First-principles data

C$_2$Cl$_4$N$_3$P in No. 63, 1.5 GPa by MS0 → hole conductivity effective mass (directional harmonic mean) 1.655 m0
BaHTeI in No. 186 by MS-B86bl → hole conductivity effective mass (directional harmonic mean) 1.402 m0
MgLi2SiSe4 in I-42m by DFT (r2SCAN) → hole conductivity effective mass (directional harmonic mean) 1.241 m0
Ag$_3$PS$_4$ in No. 31, -3.6% [010] uniaxial strain by PBEsol+D3 (remark: doubtful) → hole conductivity effective mass (directional harmonic mean) 0.778 m0
BiScO$_4$ in No. 65 by GLLB-SC → hole conductivity effective mass (directional harmonic mean) 1.929 m0
wurtzite CdSe in No. 186 by EV93 → hole conductivity effective mass (directional harmonic mean) 0.342 m0 [experimental value: hole mass 0.6 m_e]
BaSiP2O8 in C2/m, -0.8% biaxial strain in the (001) plane by DFT (PBEsol) (remark: doubtful) → hole conductivity effective mass (directional harmonic mean) 2.149 m0
CdI2-type HfS$_2$ by rev-vdW-DF2 → hole conductivity effective mass (directional harmonic mean) 0.708 m0
C$_{34}$H$_{44}$ in No. 2 by HISS (remark: doubtful) → hole conductivity effective mass (directional harmonic mean) 7.180 m0
Ga$_2$Rb$_2$As$_2$O in No. 12 by TASK (remark: doubtful) → hole conductivity effective mass (directional harmonic mean) 0.481 m0
perovskite TaKO$_3$ by hybrid DFT (HSE06) (remark: doubtful) → hole conductivity effective mass (directional harmonic mean) 1.428 m0
BaSrMgS2I2 in Cmcm by DFT (r2SCAN) → hole conductivity effective mass (directional harmonic mean) 0.813 m0, total energy with respect to the I4mm-ordered phase 1.909 meV atom⁻¹
PbCaK$_2$Br$_6$ in No. 225 by DFT (PBEsol) → hole conductivity effective mass (directional harmonic mean) 1.002 m0
double perovskite YNaCs$_2$Br$_6$ by DFT (LDA) (remark: doubtful) → hole conductivity effective mass (directional harmonic mean) 1.155 m0
Sn3TeSe5 in R3 by r²SCAN-L → hole conductivity effective mass (directional harmonic mean) 0.769 m0
ZnRb$_2$F$_2$I$_2$ in No. 139 by DFT (PBEsol) (remark: doubtful) → hole conductivity effective mass (directional harmonic mean) 1.006 m0
TiBaS$_4$ in No. 15, ε$_{biax}$ = +2% in the (100) plane by DFT (PBEsol) (remark: doubtful) → hole conductivity effective mass (directional harmonic mean) 0.989 m0
Ga2Al3AsSb4 in Cm, +1% uniaxial strain along [010] by HLE17 → hole conductivity effective mass (directional harmonic mean) 0.147 m0
MoSrSe$_4$ in No. 141 by TASK → hole conductivity effective mass (directional harmonic mean) 1.633 m0
Bi$_2$Sc$_2$Sb$_2$Te$_9$ in No. 8, 1 GPa by r²SCAN+D3(BJ) → hole conductivity effective mass (directional harmonic mean) 0.216 m0
ZnSnSSe in No. 156, ε$_{biax}$ = +2% in the (0001) plane by r²SCAN+rVV10 → hole conductivity effective mass (directional harmonic mean) 0.397 m0, energy difference ΔE with respect to the unstrained lattice 6.922 meV atom⁻¹, average in-plane normal stress (+ tensile, − compressive) 2.138 GPa
CO$_2$ in No. 15, 3 GPa by EV93 → hole conductivity effective mass (directional harmonic mean) 2.957 m0
MgAsP in No. 33 by hybrid DFT (HSE06) (remark: doubtful) → hole conductivity effective mass (directional harmonic mean) 0.861 m0
Ga$_2$Sr$_3$As$_4$ in No. 15, ε$_{biax}$ = -0.8% in the (100) plane by DFT (r2SCAN) → hole conductivity effective mass (directional harmonic mean) 0.266 m0, energy difference ΔE with respect to the unstrained lattice 1.233 meV atom⁻¹, average in-plane normal stress (+ tensile, − compressive) -0.852 GPa
HgZn4Te5 in R3m, +2% uniaxial strain along [0001] by DFT (PBEsol) → hole conductivity effective mass (directional harmonic mean) 0.132 m0, energy difference ΔE with respect to the unstrained lattice 2.580 meV atom⁻¹, axial stress under uniaxial loading (tensile positive) 1.466 GPa
Al$_3$Ga$_2$Sc$_3$P$_8$ in No. 35, ε$_{biax}$ = +1.6% in the (001) plane by DFT (LDA) → hole conductivity effective mass (directional harmonic mean) 1.620 m0
BiTlF$_6$ in No. 148 by TM → hole conductivity effective mass (directional harmonic mean) 4.309 m0
C$_9$H$_5$N in No. 2, 1 GPa by rVV10 → hole conductivity effective mass (directional harmonic mean) 2.579 m0
Ga2AlSb3 in Cm by mBJ → hole conductivity effective mass (directional harmonic mean) 0.141 m0
Hg$_2$CdMgTe$_4$ in No. 25 by SCAN+rVV10 → hole conductivity effective mass (directional harmonic mean) 0.097 m0
In$_4$TlI$_5$ in No. 166 by hybrid DFT (HSE06) (remark: doubtful) → hole conductivity effective mass (directional harmonic mean) 0.302 m0
SrMg2P2O8 in P-3 by hybrid DFT (HSE06) (remark: doubtful) → hole conductivity effective mass (directional harmonic mean) 4.711 m0